First-principles data

rhombohedral NiSnCl₆ in R-3 / SevenNet-0 (machine-learned potential) / atomic volume 24.0 Å3/atom
La2PdPtAu2Al4 in Amm2 / DFT (r2SCAN) / density 8.792 g/cm³ / mean nearest-neighbour distance 2.688 Å / lattice parameter a 6.040 Å / lattice constant b 6.060 Å / length of lattice vector c 11.16 Å / mean distance between the lanthanum site and the 16 closest atoms 3.422 Å
tetragonal Ta₂Nb₅ in I4/mmm / OFR2 / theoretical VBM–CBM gap 0.00 eV
monoclinic Pt₅S in C2/m / mBEEF (remark: doubtful: it includes the strain energy of another functional's geometry) / formation energy 0.14 eV/atom
monoclinic Cd₂TaN₃ in C2/m / DFT (PBEsol) / atomic volume 12.4 Å3/atom
hexagonal TaCu₃ in P6₃/mmc / EAM (force field) / atomic volume 12.5 Å3/atom
Rb2NaCoH6 in P-3m1 / BEEF-vdW (remark: without LO-TO splitting) / highest Γ-point phonon frequency 1598 1/cm
monoclinic Zn₂Cd₃SeTe₄ in Cm / evGW0@r2SCAN / theoretical VBM–CBM gap 1.84 eV